| Crystal | Space group | System | Method | Result |
|---|---|---|---|---|
| tetragonal InCo<sub>8</sub> | I4/mmm | (001) slab, 5.3 Å film | PBEsol | surface energy 2.57 J/m2 |
| trigonal SnZr<sub>4</sub>Se<sub>5</sub>Te<sub>5</sub> | P3m1 | Va<sub>Se</sub><sup>×</sup> (site 1 of 5), 45-atom cell, from the pure elements | rVV10 | formation energy 3.20 eV |